Computed values

ωB97M-V//r²SCAN+rVV10 with a CCSD(T) cluster correction predicts that the ligand transfer F* + SiBr(CH3)3 → Br* + SiF(CH3)3, which hands Br to a top Si atom (originally bonded to 3 O and 1 F) on α-cristobalite SiO₂(101) with 4.9 × 10¹⁴ F atoms per cm² (1.63 nm² cell) (remark: r2SCAN+rVV10 missed its lab check on barriers) has an energy barrier from the adsorbed state of 2.07 eV, a saddle-point energy relative to the separated reactants of 1.62 eV, a reverse activation energy from the adsorbed products of 1.76 eV and a maximum energy climb along the path through desorption, from any state to a later one of 2.07 eV.